DFT results

The (001) surface of Nb<sub>2</sub>HfSb [Cmcm] (t<sub>film</sub> = 3.6 Å) was studied in HSE06 (remark: doubtful: it includes the strain energy of another functional's geometry), where its E<sub>surf</sub> equals 2.0 J m⁻². Pb substituting for Al in TiCo2Al2 [I4/mmm] (1 in 10) was studied in r²SCAN, where its DOS near E<sub>F</sub> (about ±0.4 eV) equals 0.777 states/eV per atom, its spin polarisation in the vicinity of the Fermi level equals -36.93 %, its net spin magnetization integrated over the cell equals 15.94 μB and its largest atomic spin magnetic moment equals 1.654 μB. Within SOGGA11, a neutral Al-site vacancy (V<sub>Al</sub>) (12-fold site) in Al<sub>4</sub>CuPdCa<sub>2</sub> [Amm2] (supercell size: 32 atoms, reference: pure elements) (remark: doubtful: it includes the strain energy of another functional's geometry) is found to have a formation energy of 1.6 eV. The (100) surface of Al<sub>3</sub>Ir [P4<sub>2</sub>/mnm] (t<sub>film</sub> = 16.3 Å) was studied in r²SCAN, where its vacuum work function equals 4.6 eV. A neutral Sc interstitial in Sc2S3 [R-3] (30-atom cell, S-rich) was studied in PBEsol, where its formation energy equals 2.5 eV. Within PBEsol, Ce<sub>2</sub>SO<sub>3</sub> [Pn-3m] (remark: doubtful: the cell and its end members may not have kept one structure) is found to have an enthalpy of mixing ΔH<sub>mix</sub> from the Fm-3m end members CeO<sub>2</sub> and CeS<sub>2</sub> of 418.7 meV atom⁻¹. Within HSE06, RhTi<sub>7</sub> [Immm] is found to have a calculated VBM–CBM gap of 0.0 eV. The (110) surface of ordered Hf<sub>0.2</sub>Zr<sub>0.4</sub>Ti<sub>0.4</sub>N [I4mm] (t<sub>film</sub> = 6.6 Å) was studied in r²SCAN (remark: doubtful: it includes the strain energy of another functional's geometry), where its E<sub>surf</sub> equals 1.5 J m⁻². Within rev-vdW-DF2, a neutral interstitial H atom (H<sub>i</sub>) in Pt<sub>4</sub>HfSe<sub>10</sub> [P-3m1] (supercell size: 45 atoms, reference: pure elements) (remark: doubtful: it includes the strain energy of another functional's geometry) is found to have a formation energy of 1.0 eV. Within PBEsol, InK<sub>2</sub>CsBr<sub>4</sub> [I4/mmm] is found to have an elastic stiffness c33 of 37.79 GPa, an elastic stiffness c44 of 3.52 GPa, a maximum phonon frequency at Γ (simulation cell) of 121.6 cm-1, an isotropic Poisson ratio (VRH) of 0.313, a polycrystalline P-wave velocity of 2.655 km/s and a shear sound speed (polycrystalline) of 1.384 km/s. Within LDA, Cu substituting for Sn in SnGeTe3 [Ima2] (1 in 6) is found to have a DOS near E<sub>F</sub> (about ±0.4 eV) of 0.355 states/eV per atom. Within SevenNet-0 (machine-learned potential), LaTeSe2O [P4/nmm] is found to have a volume of 25 A^3/atom. Within SevenNet-0 (machine-learned potential), a neutral Si-on-In antisite (Si<sub>In</sub>) in InRh<sub>2</sub>Si [P4/mmm] (supercell size: 32 atoms, reference: pure elements) is found to have a formation energy of 0.3 eV. Within PBEsol+SOC, a (001) surface slab of ordered LaP<sub>0.8</sub>As<sub>0.2</sub> (roughly 11 Å in thickness, a {110} face of the cubic parent, outermost lanthanum substituted with cerium) is found to have a DOS near E<sub>F</sub> (about ±0.2 eV) of 1.930 states/eV per atom, a largest atomic spin magnetic moment of 0.682 μB and a largest absolute orbital contribution to an atom's magnetic moment of 0.665 μB. As substituting for Pd in A15 V3Pd [Pm-3n] (12.5% As) was studied in r²SCAN, where its lattice parameter along the a axis equals 4.772 Å, its mean distance between the dopant and its 12 nearest neighbours equals 2.617 Å and its change in average atomic volume equals -0.571 %. Within rVV10, a Bi substitutional on Hf (Bi<sub>Hf</sub>) in ordered Hf<sub>0.5</sub>Zr<sub>0.25</sub>Ti<sub>0.25</sub>Se<sub>2</sub> [C2/m] (sublattice concentration 1/8) is found to have a ΔE<sub>sub</sub> of 3.4 eV.